Computed values

diamond cubic Si [Fd-3m, no. 227], In(Si)-B(Si) pair, charge-state-specific ground-state geometry
functional: HSE06 hybrid DFT
change in formation energy at a hydrostatic volume change of -1.5% (charge -1, Fermi level at the valence band top): -47 meV
change in formation energy at a hydrostatic volume change of +1.5% (charge -1, Fermi level at the valence band top): 41 meV
change in formation energy at -2% biaxial strain in the (001) plane in the most favourable orientation (charge -1, Fermi level at the valence band top): -213 meV
change in formation energy at +2% biaxial strain in the (001) plane in the most favourable orientation (charge -1, Fermi level at the valence band top): -130 meV
change in formation energy at -1% strain under uniaxial stress along [110] in the most favourable orientation (charge -1, Fermi level at the valence band top): -114 meV
change in formation energy at +1% strain under uniaxial stress along [110] in the most favourable orientation (charge -1, Fermi level at the valence band top): -38 meV

wurtzite AlN [P63mc], Na on Al's site, in its lowest form at each charge
functional: HSE06 hybrid DFT
remark: not checked against measurements
change in formation energy at a hydrostatic volume change of -1.5% (charge 0): 194 meV
change in formation energy at a hydrostatic volume change of +1.5% (charge 0): -195 meV
change in formation energy at -2% biaxial strain in the (001) plane (charge 0): 341 meV
change in formation energy at +2% biaxial strain in the (001) plane (charge 0): -425 meV
change in formation energy at -1% strain under uniaxial stress along [100] in the most favourable orientation (charge 0): 62 meV
change in formation energy at +1% strain under uniaxial stress along [100] in the most favourable orientation (charge 0): -75 meV